- wurtzite GaN, complex formed by a Cd substitutional on Ga and a Ca substitutional on Ga (Cd_Ga–Ca_Ga), charge -1, spin 1/2, about Cs symmetry, nucleus: Ga with 4 N at 1.90 to 1.94 Å, 1.9 Å from the atom with the most spin, mean of 2 alike: DD-PBE0 on HSE06 geometries (remark: the isotropic part lacks core polarization) A_iso(⁶⁹Ga) -87.7 MHz, dipolar hyperfine coupling T(⁶⁹Ga) (A∥ = A_iso + 2T) -1.26 MHz